LiO (lithium oxide) (P4_2/mnm), P = 12 GPa by r2SCAN+D3(BJ)-ATM -> static k value 9.8
ZrW2O8 (zirconium tungsten oxide) (P-3m1) by r2SCAN+rVV10 (remark: doubtful: it relaxed to a cell whose proportions differ from the given one's by over 8%) -> me* 0.80 mₑ
Ga2AlP3 (gallium aluminum phosphide) (I-4m2), biaxially strained by +0.75% in the (001) plane by DSH -> calculated minimum direct band gap 2.522 eV
Co5Pd (P-3m1), at 10 GPa by PBEsol (remark: without LO-TO splitting) -> highest-frequency Γ mode without LO–TO splitting 307 cm⁻¹
intermetallic Hf4AgCu (P4/mmm) by HSE06 -> elastic tensor component C33 157.4 GPa, elastic tensor component C44 71.50 GPa, Voigt-Reuss-Hill Poisson ratio ν_VRH 0.284, speed of sound (longitudinal, polycrystalline) 3.964 km/s, shear sound speed (polycrystalline) 2.178 km/s, Debye temperature derived from elastic moduli 266.7 K
CoZn2 (P-3m1) by HSE06 -> average volume per atom 13.9 A^3/atom
BaSrScNbO6 (Cm) by MACE-MPA-0+D3(BJ) (machine-learned potential) -> formation energy from the elements -3.31 eV per atom
HfCoGe2 (hafnium cobalt germanide) (P4/nmm), biaxially strained by +1.5% in the (110) plane by r2SCAN+rVV10 -> average volume per atom 15.8 A^3/atom
Mg2GeSe4 (I-42m) by PBEsol -> B0 28 GPa
intermetallic PdCuZn2 (Fm-3m), fixed PdCuAl2 cell by HSE06 -> calculated energy band gap 0.00 eV
NaLiH4O2BrI (Pm), P = 2 GPa by r2SCAN+D3(BJ) (remark: without LO-TO splitting) -> highest-frequency Γ mode without LO–TO splitting 3537 cm⁻¹
intermetallic TiRu2RhAl2 (Cmmm) by AM05 (remark: doubtful: it includes the strain energy of another functional's geometry) -> formation energy from the elements -0.83 eV per atom